Simulation summary

Q: What does r2SCAN give for Y2CTe [#194]?
A: The ρ_calc is 5.87 g/cc, the signed distance to the hull of all other phases (positive above) is -31 meV per atom, the cohesive energy of the solid is 5.62 eV per atom and the density of states at the Fermi energy is 0.09 per eV per atom.